DFT results

[r²SCAN+U] MgFeCr4O8 (Cm): rms displacement of Cr along the a axis at 298 K = 0.058 Å, u_rms(Cr) along b at 298 K = 0.058 Å, root mean square atomic displacement (Cr, ∥ c, 298 K) = 0.058 Å, rms displacement of O along the a axis at 298 K = 0.067 Å, u_rms(O) along b at 298 K = 0.069 Å, root mean square atomic displacement (O, ∥ c, 298 K) = 0.068 Å
[r²SCAN+rVV10] Sr4BiSbO (I4mm): root mean square atomic displacement (Sr, ∥ c, 298 K) = 0.110 Å, Sr RMS displacement ⊥ c at 298 K = 0.104 Å, root mean square atomic displacement (Bi, ∥ c, 298 K) = 0.092 Å, Bi RMS displacement ⊥ c at 298 K = 0.102 Å, root mean square atomic displacement (Sb, ∥ c, 298 K) = 0.093 Å, Sb RMS displacement ⊥ c at 298 K = 0.098 Å